Q: What does OFR2 give for KSeO4 (P-1)?
A: The calculated smallest direct gap is 3.328 eV.

Q: What does HSE06 hybrid DFT give for WMo<sub>2</sub>Se<sub>2</sub>Te<sub>4</sub> (P3m1, #156) ((0001)-plane biaxial strain: +2%)?
A: The calculated smallest direct gap is 0.648 eV.